{"compound": "Gd2SbI2", "space_group": "P-3m1", "method": "r²SCAN+rVV10", "avg. Bader charge (Gd) [e]": 1.61, "avg. Bader charge (Sb) [e]": -1.79, "avg. Bader charge (I) [e]": -0.71}
{"compound": "YIr3B2 (yttrium iridium boride)", "space_group": "P6/mmm, no. 191", "method": "r²SCAN", "stiffness matrix element C11 [GPa]": 476, "stiffness matrix element C12 [GPa]": 130, "stiffness matrix element C13 [GPa]": 206, "stiffness matrix element C33 [GPa]": 344, "stiffness matrix element C44 [GPa]": 136}
{"compound": "Na3Cr2TiTe6", "space_group": "C2/m", "method": "r²SCAN+rVV10", "valence band effective density of states Nv at 300 K [per cm³]": 2.9e+19, "spacing between the uppermost valence band and the next one of like spin [eV]": 0.40, "magnitude of the VBM offset between spin channels [eV]": 0.29}
{"compound": "La2Pd2RhScSn3", "space_group": "Amm2, no. 38", "method": "r²SCAN", "worst-axis ρ0λ [×10⁻¹⁶ Ω m²]": 38.2}
{"compound": "Pu2Rh3As (plutonium rhodium arsenide)", "space_group": "R-3m, no. 166", "method": "r²SCAN", "Pu-6d N(EF) per eV per Pu atom": 0.44, "Pu-5f N(EF) per eV per Pu atom": 1.45, "Rh-4d N(EF) per eV per Rh atom": 0.29, "As-4s N(EF) per eV per As atom": 0.053, "As-4p N(EF) per eV per As atom": 0.12}
{"compound": "ZnGeAsP", "space_group": "I212121", "method": "r²SCAN", "G-modulus [GPa]": 49.3, "tensile modulus [GPa]": 122, "negative ratio of transverse to axial strain": 0.24, "D_calc [g/cm^3]": 4.79, "modulus of hydrostatic compression [GPa]": 76.9, "Ranganathan–Ostoja-Starzewski anisotropy index": 0.48}
{"compound": "VRuRhGa", "space_group": "P4mm", "method": "r²SCAN", "bare Drude plasma energy [eV]": 3.24, "minimum unscreened plasma energy over polarizations [eV]": 1.82, "energy of the lowest-lying plasmon [eV]": 19.85, "solar absorptivity of the opaque material [%]": 44, "luminous transmittance T_lum for a 10 nm thin film [%]": 15, "hyperbolic bandwidth [eV]": 0.00}
{"compound": "La2AgAuGe2", "space_group": "P3m1", "method": "r²SCAN", "DOS at the Fermi level (SOC included) [per eV per atom]": 0.13}